crystal & space group & functional & result \\
\hline
monoclinic GaInN$_{4}$ScY & Pm, no. 6 & r²SCAN & mean bond length at the Sc site for 4-fold coordination 2.116 Å; mean bond length at the Y site for 4-fold coordination 2.215 Å \\
orthorhombic Lu$_{2}$O$_{4}$S$_{3}$Sc$_{2}$ & Amm2, no. 38 & HSE06 & mean bond length at the Sc site for 4-fold coordination 2.100 Å \\